DFT results

film of PrCd (110) on bcc W (110) by r2SCAN+rVV10 → interface separation energy 3.00 J/m^2, shortest interfacial contact distance 2.83 Å, Φ(PrCd) − Φ(W) -1.48 eV
Pm-3m NdZn(100) on C2/m Zn2V2O7(110) by r2SCAN+rVV10 → shortest interfacial contact distance 2.23 Å, interfacial dipole -1.89 eV
Mn2Au (001)/Ca2Si (100) by r2SCAN+rVV10 with HSE06 band edges (remark: this method failed a lab check: a barrier's change between two metals on one substrate) → electron barrier height 0.420 eV, hole barrier height 0.256 eV
film of TaN (10-10) (P-62m) on Al5C3N (0001) by r2SCAN+rVV10 (remark: this method failed a lab check: work of separation) → interface separation energy 2.52 J/m^2
PrRh2Si2 (I4/mmm), (105) surface plane by r2SCAN → surface energy σ 1.61 J/m^2
film of LaMg2 (111) on Ru (0001) by r2SCAN+rVV10 → interface separation energy 3.43 J/m^2, shortest interfacial contact distance 2.43 Å, Φ(LaMg2) − Φ(Ru) -2.02 eV
film of TiS3 (10-1) on ZnF2 (110) by r2SCAN+rVV10 → interface separation energy 0.346 J/m^2, shortest interfacial contact distance 2.50 Å, interfacial dipole 0.147 eV
PbS (100)/Ag3AsS3 (11-20) interface by r2SCAN+rVV10 with HSE06 band edges → barrier height for holes going from PbS to Ag3AsS3 0.0619 eV, barrier height for electrons going from Ag3AsS3 to PbS -1.27 eV
film of BeO (10-10) on SrZn2As2 (10-11) by r2SCAN+rVV10 → interface separation energy 0.597 J/m^2, shortest interfacial contact distance 2.18 Å, interfacial dipole -0.235 eV
NdSbSc (I4/mmm) by r2SCAN → average volume per atom 27.6 A^3/atom
Pm-3m CoAl(111) on I-42m Ag2BaGeS4(100) by r2SCAN+rVV10 → shortest interfacial contact distance 2.15 Å, interfacial dipole -0.614 eV
film of Ag (111) on Ca2Ta2O7 (110) by r2SCAN+rVV10 (remark: this method failed a lab check: work of separation) → interface separation energy 0.485 J/m^2
ZnO/Mg0.3125Cd0.25Zn0.4375O heterojunction, pseudomorphic on ZnO(10−10) by HSE06+SOC (remark: this method failed a lab check: barrier for holes) → barrier height for holes going from ZnO to Mg0.3125Cd0.25Zn0.4375O 0.192 eV
Fm-3m Rb2Te(111) on P-3m1 SrZn2P2(0001), fit 2 by r2SCAN+rVV10 with HSE06 band edges → barrier height for holes going from Rb2Te to SrZn2P2 -0.848 eV, barrier height for electrons going from SrZn2P2 to Rb2Te 0.227 eV
film of Au (100) on RbF (100) by r2SCAN+rVV10 → shortest interfacial contact distance 2.46 Å, interfacial dipole 1.44 eV
single-layer HfSe2 in contact with ZrSiSe by r2SCAN+rVV10 → work of separation without relaxation 0.262 J/m^2, height of the monolayer above the substrate surface 3.36 Å, WF of the contact 4.97 eV, shift of the vacuum level caused by the 2D overlayer 0.107 eV
Pr2O2S (0001)/TaVO5 (010) interface by r2SCAN+rVV10 with HSE06 band edges (remark: 4f levels left out) → barrier height for holes going from Pr2O2S to TaVO5 2.19 eV, barrier height for electrons going from TaVO5 to Pr2O2S 2.57 eV
CsAu (110)/BaSnO3 (110) interface, coincidence cell 4 by r2SCAN+rVV10 with HSE06 band edges → barrier height for holes going from CsAu to BaSnO3 1.75 eV, barrier height for electrons going from BaSnO3 to CsAu 0.239 eV
film of Mo (110) on Si2N2O (110) by r2SCAN+rVV10 → shortest interfacial contact distance 2.24 Å, interfacial dipole -0.121 eV
film of Ba4As2O (101) on CaMg2Sb2 (0001) by r2SCAN+rVV10 → interface separation energy 0.982 J/m^2, shortest interfacial contact distance 1.90 Å, interfacial dipole -1.38 eV
TiC (100)/rhombohedral CuAlO2 (11-20) by r2SCAN+rVV10 with HSE06 band edges (remark: this method failed a lab check: a barrier's change between two metals on one substrate) → electron barrier height 2.34 eV, hole barrier height 1.16 eV
Fd-3m Si(110) on R-3m CuRhO2(10-14), fit 2 by r2SCAN+rVV10 → shortest interfacial contact distance 1.67 Å
Fm-3m Al(111) on R-3 Te4O9(0001) by r2SCAN+rVV10 → shortest interfacial contact distance 1.80 Å, interfacial dipole 0.202 eV
P4/mmm Ca3BN3(110) on Cmc21 Zn2PN3(100) by r2SCAN+rVV10 with HSE06 band edges → barrier height for holes going from Ca3BN3 to Zn2PN3 1.17 eV, barrier height for electrons going from Zn2PN3 to Ca3BN3 -1.75 eV
Fm-3m TiC(100) on Fm-3m Be2C(111) by r2SCAN+rVV10 (remark: this method failed a lab check: work of separation) → interface separation energy 1.13 J/m^2
amorphous Mg0.8Si0.2O0.73N0.31 on GaN by dielectric-dependent PBE0 (remark: a learned potential made the glass) → computed gate dielectric bandgap 4.53 eV
film of CaO (100) on AlAs (110) by r2SCAN+rVV10 → interface separation energy 0.754 J/m^2, shortest interfacial contact distance 1.83 Å, interfacial dipole -2.88 eV
Au3Hf/amorphous HfO2 by r2SCAN with HSE06 band edges (remark: a learned potential made the glass; doubtful) → hole barrier height 4.01 eV
PtS2 on SnSe2 by r2SCAN+rVV10 with HSE06 band edges (remark: this method failed a lab check: barrier for holes) → barrier height for holes going from SnSe2 to PtS2 0.364 eV
1L-HfSSe/1L-Mo0.5W0.5Se2 by r2SCAN+rVV10 with HSE06 band edges → barrier height for electrons going from Mo0.5W0.5Se2 to HfSSe -1.08 eV
film of Au (111) on ZnCr2O4 (111), coincidence cell 3 by r2SCAN+rVV10 → shortest interfacial contact distance 2.14 Å, interfacial dipole -0.227 eV
Pt (100)/PrSF (001) by r2SCAN+rVV10 with HSE06 band edges (remark: this method failed a lab check: a barrier's change between two metals on one substrate; 4f levels left out) → electron barrier height -0.0213 eV, hole barrier height 2.10 eV